Calculated properties

Ga<sub>2</sub>InP<sub>2</sub>Sb in Imm2 | PET-OMat-S (machine-learned potential) | lowest optical phonon at the zone centre (negative if imaginary) 52.94 cm⁻¹